Computed values

With r2SCAN+rVV10, we obtain for Rb2HgCl4 in P4/mmm a volume of 33 Å³/atom.
Calculations on KSnP in R3m with r2SCAN+rVV10 yield a volume of 29 Å³/atom.
With r²SCAN, we obtain for AlOBr in Pmmn a volume of 17 Å³/atom.
Calculations on TiTaH$_{7}$As$_{4}$O$_{18}$ in P1 with r²SCAN yield a volume of 11 Å³/atom.
With r²SCAN, we obtain for Hg$_{2}$Cd in I4/mmm a volume of 24 Å³/atom.
Calculations on Ti$_{2}$MoB$_{2}$ in P4/mbm with r²SCAN yield a volume of 11 Å³/atom.
Calculations on RhSbS in P2$_{1}$3 with r²SCAN yield a volume of 19 Å³/atom.
With r²SCAN, we obtain for RbAu$_{2}$ in Fd-3m a volume of 24 Å³/atom.
With r2SCAN+rVV10, we obtain for CsPd$_{5}$BiS$_{2}$ in P4/mmm a volume of 20 Å³/atom.
With r2SCAN+rVV10, we obtain for CsKCu$_{2}$O$_{2}$ in Amm2 a volume of 23 Å³/atom.
With HSE06, we obtain for Cd$_{2}$TiO$_{4}$ in Pbam a volume of 12 Å³/atom.
Calculations on NaAuS in Cmcm with HSE06 yield a volume of 24 Å³/atom.